elementary step MoOCl2* → MoCl2* + O* on β-Mo2N(001) (Mo/N termination); harmonic transition-state theory on RPBE//rev-vdW-DF2; log10 of the forward rate constant in s⁻¹ (200 °C) 2.8; log10 of the forward rate constant in s⁻¹ (300 °C) 4.6; log10 of the forward rate constant in s⁻¹ (400 °C) 5.8; log10 of the backward rate constant in s⁻¹ (300 °C, per site at unit coverages) 8.8
amorphous In-Ga-Zn oxide (In:Ga:Zn = 1:1:2), O atom (bonded to 2 Ga and 1 Zn; 3.52 Å from the defect) at interstitial H (charge +1; as a hydroxyl; nearest metals Zn at 2.2 Å, Zn at 2.5 Å, Zn at 2.5 Å, In at 2.7 Å and Zn at 3.1 Å); HSE06 on r²SCAN geometries (remark: such values missed their lab check; a learned potential made the glass); quadrupole coupling C_Q of ¹⁷O 4.66 MHz
wurtzite GaN doped with 16.7% Lu on the cation sites, (0001) epitaxial film, +2% biaxial strain, alloy modeled by one Ga40Lu8N48 SQS; r2SCAN meta-GGA (remark: not checked against measurements); electromechanical coupling kt² 8.5 %
α-cristobalite SiO2(101) with 4.9 Q³ silanols/nm², O atom (in C2H8GaHfO3; bonded to Ga and Hf; accepting an H bond from O) of the adsorbed product of the step Hf-O-H* + GaMe3 → Hf-O-GaMe2* + CH4 (earlier: HfCl4 binds at O-H and loses Cl as HCl, then H2O replaces the grafted group's Cl with OH, releasing HCl (three times)), coverage = 0.61/nm2; r²SCAN+rVV10 (remark: the product may have lower forms); bond length O-Ga 1.91 Å; bond length O-Hf 1.95 Å; hydrogen-bond length from H to its acceptor (accepted from O) 1.66 Å; height above the adsorbate-free surface's top heavy atom 1.3 Å
cubic Ta in Im-3m, Zn at a substitutional site (Zn(Ta)); r2SCAN meta-GGA; relaxation volume (216-site supercell) -3.5 Å³; distance from the defect atom to the nearest Ta atom 2.87 Å; Bader charge of the Zn defect atom -0.61 e
gaseous GaEt3(CO); PBE0-D3(BJ); shortest Ga-C distance (centre to ligand) 1.985 Å; longest Ga-C distance (centre to ligand) 2.381 Å; intrinsic atomic orbital charge on the central Ga 0.71 e; Bader charge on the central Ga 1.29 e
clean (110)-oriented NiAl surface, F atom (bonded to W, and to Al of the surface; F-W 2.07 Å, F-surface Al 1.86 Å; one of 2 alike) of intact adsorbed WF6, coverage = 1.08/nm2; PBEsol ΔSCF on r²SCAN+rVV10 geometries (remark: its lab check passed, but had no case like this; partly dissociated, with a bond stretched by over 18%; may be in another magnetic state; at best metastable, as a reacted form is lower); core-level F 1s binding energy (from the Fermi level, calibrated to one measured line) 685.25 eV
amorphous phase of InGaZnO4 (3 K/ps quench), Zn atom (bonded to 4 O and 1 H; to 4 O without the defect; 1.87 Å from the defect) at interstitial H (charge -1; as H on metal; nearest metals Ga at 1.7 Å, Zn at 1.9 Å, Ga at 2.4 Å, Ga at 2.6 Å and Ga at 3.2 Å); HSE06 on r²SCAN geometries (remark: such values missed their lab check; a learned potential made the glass; usually not the lowest form at this charge); quadrupole coupling C_Q of ⁶⁷Zn 10.2 MHz
freestanding HfO2 membrane with (211) faces and 5 cation layers, derived from the antipolar orthorhombic Pbca polymorph, ε∥ = -1.5% (biaxial), both faces clean, (hkl) in the 10.0 × 5.2 × 5.0 Å setting; r²SCAN+rVV10 (remark: the same calculation in HSE06 missed its lab check; the k-mesh can miss a band edge); ionisation energy (from the bulk band edge, mean of both faces) 7.75 eV
interstitial H near the interface of Al2O3 on As-terminated In0.5Ga0.5As(001), 9.2 Å into the In0.5Ga0.5As from interface 1, the upper As-terminated (001) face of In0.5Ga0.5As against Al2O3, bonded to 1 As + 1 In at charge +1, bonded to 1 Ga at charge -1; HSE06 hybrid DFT (remark: one site in one model; a metastable level; its depth differs with its charge; this method missed its lab check); transition level above valence band of In0.5Ga0.5As (0/-1) 0.41 eV; transition level below conduction band of In0.5Ga0.5As (0/-1) 0.11 eV; transition level above valence band of amorphous Al2O3 (0/-1) 4.47 eV; transition level below conduction band of amorphous Al2O3 (0/-1) 0.97 eV
O vacancy capturing one H in amorphous In-Ga-O (In:Ga = 1:5), q = +1, H–Ga = 1.59 and 1.87 Å, nearest O at 2.28 Å from H; r2SCAN meta-GGA (remark: a learned potential made the glass; this method's wavenumbers just missed their lab check); highest harmonic wavenumber of H 1877 cm-1; Bader charge of H -0.47 e
[Ba(C6H5O7)(H2O)5]⁻ in aqueous solution, dodecahedral, singlet, ligand bound by 1 alcohol OH and 2 carboxyl O, protonated at coordinated alcohol O; ligand, in any protonation state: citrate; B3LYP-D4/C-PCM with 12 explicit outer waters; mean bond length from Ba to the ligand's carboxyl O 2.769 Å; mean bond length from Ba to the ligand's alcohol OH 2.849 Å; mean bond length from Ba to water 2.865 Å; number of hydrogen bonds donated to the outer waters 8; number of hydrogen bonds accepted from the outer waters 10
cubic Ru in Fm-3m, Ca_Ru at the (111) intrinsic stacking fault, bulk site taken as the zero of energy; r²SCAN (VASP) (remark: not checked against measurements; the reference site may not be converged); site energy (1.1 Å from the fault's middle, in hexagonal stacking) 0.848 eV; site energy (3.2 Å from the fault's middle, in cubic stacking) 0.181 eV; site energy (5.4 Å from the fault's middle, in cubic stacking) -0.131 eV; site energy (9.8 Å from the fault's middle, in cubic stacking) -0.033 eV
adsorbed CH3NH2 on W(110); RPBE//rev-vdW-DF2 (remark: the same calculation in rev-vdW-DF2 missed its lab check); adsorption energy (negative if bound) -0.76 eV; formation energy (against CH4(g), NH3(g) and H2(g)) 0.40 eV
cubic Rh in Fm-3m, Cl–vacancy complex, Cl coordinated by 12 Rh; PBEsol on rescaled r²SCAN geometries (remark: not checked against measurements; the small cell strains the interstitial, raising its energy); binding energy of interstitial Cl to the vacancy (positive if they attract, without zero-point energy) 4.60 eV; binding energy of interstitial Cl to the vacancy (positive if they attract, with zero-point energy from r2SCAN) 4.66 eV
4% biaxially tensile-strained free-standing ML 2H-WS2 containing one N_S defect; HSE06 hybrid DFT (remark: such sites, shapes and spins missed their lab check); net spin moment (charge +1) 0.0 μB; distance from the N atom to its nearest neighbour, W (charge +1) 2.01 Å; Bader charge of the N atom (charge +1) -1.28 e; net spin moment (charge 0) 1 μB; distance from the N atom to its nearest neighbour, W (charge 0) 2.02 Å; Bader charge of the N atom (charge 0) -1.28 e
gaseous AlH3(AsH3)⁺, doublet, cation of: (arsine)trihydridoaluminium; ωB97X-D3(BJ); largest H-Al-H angle 133 degrees
V_O in a TiN(001)/a-HfO2/TiN(001) stack, interface 1, a-HfO2 side, 4.3 Å from the electrode's surface plane, site bonded to 2 Hf, 8.6×10¹³ /cm²; LAK (remark: one site in one model; only metastable here; only its sign was checked against measurements); shift of the electron barrier (positive if the effective work function rises) 0.03 eV
gaseous Si(nPr)F2, name: difluoro(propyl)silicon; B2GP-PLYP-D3(BJ)//ωB97X-D3(BJ); adiabatic electron affinity 1.56 eV
breaking of the In-O bond by aqueous F⁻ in indium silicate modeled as the cluster In(OH)2(H2O)-OSi(OH)3, 3 additional explicit water molecules, 1 M etchant, alternative to the lowest pathway found, incoming group binds to the metal first; ωB97M-V/C-PCM//B3LYP-D4 (remark: this method missed its lab check; the metal has fewer neighbors than in many solids, so may react far more easily than its film; the metal may hold too few waters; ωB97M-V's barriers on metals are below measured ones; forms with a further bridge, which can be much lower, were left out); Gibbs energy barrier at 25 °C (largest rise from the reactants or any minimum reached first) 38.2 kJ/mol
surface reaction AlH(CH3)Br* → AlH(CH3)* + Br* on the Al-terminated γ-TiAl(110) surface; optB88-vdW//rev-vdW-DF2 (remark: the same calculation in rev-vdW-DF2 missed its lab check); activation barrier from the adsorbed reactant 0.15 eV; energy of the transition state relative to the gas-phase reactant -1.66 eV
interstitial O2 molecule in a-InGaZnO of composition In:Ga:Zn = 5:1:3, mean across sites adjacent to voids; r2SCAN meta-GGA (remark: a learned potential made the glass; not checked against measurements, and a related check on crystals missed); transition level below conduction band (0/-1) 0.27 eV; transition level below conduction band (-1/-2) -0.05 eV
amorphous 1:1:4 indium-gallium-zinc oxide, free of defects; r2SCAN meta-GGA (remark: such values missed their lab check; a learned potential made the glass); mean size of the quadrupole coupling C_Q of ¹⁷O (mean over 4 quenched samples) 3.06 MHz; mean size of the quadrupole coupling C_Q of ¹⁷O (lowest of 4 quenched samples) 2.97 MHz; mean size of the quadrupole coupling C_Q of ¹⁷O (highest of 4 quenched samples) 3.11 MHz; scatter (1σ) of the mean size of the quadrupole coupling C_Q of ¹⁷O (over 4 quenched samples) 0.06 MHz; mean size of the quadrupole coupling C_Q of ⁶⁷Zn (mean over 4 quenched samples) 19.8 MHz; mean size of the quadrupole coupling C_Q of ⁶⁷Zn (lowest of 4 quenched samples) 18.3 MHz
wurtzite AlN doped with 16.7% In on the cation sites, film orientation (0001), biaxial strain 0%, one Al40In8N48 SQS, switching path: uniform, via layered hexagonal; DFT-LDA (remark: the same calculation in r2SCAN+rVV10 missed its lab check; real films switch at far lower fields); intrinsic coercive field from the path's steepest slope (forward) 39.1 MV/cm; intrinsic coercive field from the path's steepest slope (backward) 39.0 MV/cm
additional O atom in a-W2C, mean over cells, at the highest saddle of the easiest endless path; r2SCAN meta-GGA (remark: a learned potential made the glass); distance from O to the nearest host atom 1.94 Å; coordination number of O 4.3
acid hydrolysis of the Si-O bond in the silicon oxynitride cluster model Si(NHSiH3)2(OH)-OSiH3 by aqueous H3O⁺, associative pathway, 3 additional explicit waters, etchant concentration 1 mol/L; ωB97M-V/SMD//B3LYP-D4 (remark: this method missed its lab check); electronic energy of the third intermediate relative to the separated reactants (adduct) -66.7 kJ/mol; electronic energy of the fourth transition state relative to the separated reactants (2 H transfers) -37.2 kJ/mol; electronic energy of the fourth intermediate relative to the separated reactants (adduct) -51.6 kJ/mol; electronic energy of the fifth transition state relative to the separated reactants (Si-O breaks) -38.1 kJ/mol; electronic energy of the product complex relative to the separated reactants -70.7 kJ/mol
monolayer MoS2, after replacing 11.5 S per nm² by O, reaction S(surface) + H2O(g) → O(surface) + H2S(g), 1.40 nm² cell; RPBE//r²SCAN+rVV10 (remark: not checked against measurements); mean reaction energy (from zero up to this coverage) 1.17 eV; mean reaction energy (from 8.6 per nm² up to this coverage) 1.40 eV
hexagonal NbS in P-6m2; r²SCAN with spin–orbit coupling + Boltzmann transport (remark: the same calculation in r2SCAN missed its lab check); phonon-limited resistivity at 295 K (along a) 23.4 μΩ cm; phonon-limited resistivity at 295 K (along c) 12.9 μΩ cm; phonon-limited resistivity at 295 K (averaged over directions) 18.4 μΩ cm
Si(001)-(2×1)-Cl surface, reaction GeH4(g) + Cl* → H* + GeH3Cl(g) (exchange with a surface group; the two bonds swap partners) at a surface Ge atom next to Ge, 2.36 nm² slab cell; RPBE//r²SCAN+rVV10 (remark: not checked against measurements); adsorption energy before reaction (negative if bound) 0.08 eV; reaction energy (from the separated reactants to the separated products) -0.17 eV; reaction energy (from the separated reactants to the adsorbed products, before desorption) 0.87 eV; desorption energy of the gaseous product -1.03 eV
Co(SiF3)(CO)4 in solid form, molecular crystal, space group Cmce, 4 formula units per primitive cell; r²SCAN-D4//rev-vdW-DF2 (remark: the same calculation in rev-vdW-DF2 missed its lab check on differences between like compounds; melting and decomposition are ignored; this method overstates metal-organics' vapor pressures, on average over tenfold); log10 of the vapor pressure in Pa (-75 °C) -1.4; log10 of the vapor pressure in Pa (-25 °C) 1.9; log10 of the vapor pressure in Pa (25 °C) 4.2; sublimation temperature at a vapor pressure of 1 Torr 251 K
diamond cubic Si in Fd-3m, Cd on Si's site, charge -1, spin 1/2, about Cs symmetry, nucleus: Si with 3 Si at 2.32 to 2.33 Å and 1 Cd at 2.61 Å, with the most spin; HSE06 hybrid DFT (remark: sensitive to the k-mesh; the isotropic part lacks core polarization); isotropic ²⁹Si hyperfine coupling a -117 MHz; axial ²⁹Si hyperfine coupling b (A∥ = a + 2b) -44.2 MHz
amorphous 2:1:1 indium-gallium-zinc oxide, O atom (bonded to 1 In, 1 Ga and 1 Zn; 3.86 Å from the defect) at an O vacancy (charge 0; the missing O was bonded to 4 In; nearest metals In at 1.9 Å, In at 2.2 Å, In at 2.6 Å, In at 2.7 Å and Zn at 3.2 Å); r2SCAN meta-GGA (remark: such values missed their lab check; a learned potential made the glass); quadrupole coupling C_Q of ¹⁷O 3.91 MHz; field-gradient asymmetry η 0.71